DFT results

We ran HSE06 with spin–orbit coupling on electrons in Cu2ZnSiTe2Se2 (Fmm2) and found that its (S²σ/τ)_max at room temperature is 2.7 ×10¹⁰ W/(m K² s), its (S²σ/τ)_max at T = 600 K is 9.5 ×10¹⁰ W/(m K² s) and its (S²σ/τ)_max at T = 900 K is 22 ×10¹⁰ W/(m K² s).